r²SCAN predicts that V2W7N10 in P4/mbm has a V/N of 10.9 A^3/atom.
In experiments on Li2BaSnS4 (I-42m), the band gap is 3.07 eV (tetragonal). r2SCAN+rVV10 predicts that Li2BaSnS4 in I-42m has a calculated band gap of 2.89 eV.
r2SCAN+D4 gives Pt2Ag in P-3m1 a V/N of 15.6 A^3/atom.
r2SCANh gives W(AsO3)(AsO4) in C2 (species: O2, start: crystal) (remark: the crystal is unstable) a reaction energy for O2 evolution of 0.49 eV per molecule.
r2SCANh gives Sr7Pb2Ta2N6 in C2 a calculated minimum vertical gap between the valence and conduction bands of 0.95 eV, a calculated SOC-corrected band gap of 0.76 eV, a mass density of 6.09 g cm⁻³ and an E_hull (compound itself excluded from the hull) of 51 meV per atom.
r²SCAN predicts that the (211) surface of chalcopyrite LiInSe2 has a surface formation energy of 0.58 J/m².
r2SCAN+rVV10 predicts that BeSnAs2 in Pna21 has a mass density of 5.25 g cm⁻³, an E_hull (compound itself excluded from the hull) of 9 meV per atom and a crystal binding energy relative to isolated atoms of 3.61 eV atom⁻¹.
r²SCAN gives Ta2W6CoAl in P2/m a shear modulus G of 119 GPa and a Young's modulus of 309 GPa.
r²SCAN predicts that the (011) surface of BaAu2SnSe4 in C2221 has a surface formation energy of 0.22 J/m².
r²SCAN gives HfTiN2 in P4/mmm a mass density of 9.90 g cm⁻³, an E_hull (compound itself excluded from the hull) of 46 meV per atom, a crystal binding energy relative to isolated atoms of 7.04 eV atom⁻¹ and a DOS(EF) of 0.40 per eV per atom.
r²SCAN gives the (301) surface of Zr3Ru2OsB3 in P2/m a surface formation energy of 3.11 J/m².
r²SCAN predicts that Cs2Ni(CN)4 in C2/m has a V/N of 23.3 A^3/atom.
HSE gives Tl2CaCdF6 in Pmma a calculated band gap of 4.21 eV.
r²SCAN gives the (100) surface of Sc2InGe2 in P4/mbm a surface formation energy of 0.73 J/m².
HSE gives Cu2BeSiTe4 in I-4 a net spin moment of 0.00 μ_B/atom.
In experiments on VO2 (P42/mnm), the density is 4.65 g/cm³ (C4 (rutile type)). GGA-PBEsol predicts that rutile VO2 has a mass density of 4.78 g cm⁻³, an E_hull (compound itself excluded from the hull) of -9 meV per atom and a DOS(EF) of 0.49 per eV per atom.
r²SCAN gives V2Tc in P-3m1 a shear modulus G of 96 GPa and a Young's modulus of 254 GPa.
r²SCAN gives CuInTiS3 in Cmcm a bulk modulus of 42 GPa.
r²SCAN predicts that Ce3SbN in P63/mmc has a bulk modulus of 50 GPa.
r2SCAN+rVV10 predicts that PaFe in Cmcm (nonmagnetic calculation) has a V/N of 17.6 A^3/atom.
r2SCAN+rVV10 gives Ga3AsS3 in Cc a V/N of 22.1 A^3/atom.
r2SCAN+rVV10 predicts that Cs2PtTe2S in C2/m has a V/N of 37.5 A^3/atom.
r²SCAN predicts that wurtzite GeSi has an E_f of 0.03 eV atom⁻¹.
In the lab, PbS (cubic, Fm-3m) shows a density of 7.5 g/cm³. In the lab, PbS (phase not stated) shows a band gap of 0.41 eV (bulk value). In the lab, PbS (rocksalt, Fm-3m) shows a smallest direct gap of 0.41 eV (300 K). HSE06+D3 predicts that PbS in Cmcm has a calculated minimum vertical gap between the valence and conduction bands of 1.61 eV, a calculated SOC-corrected band gap of 1.21 eV, a mass density of 8.08 g cm⁻³ and an E_hull (compound itself excluded from the hull) of 15 meV per atom.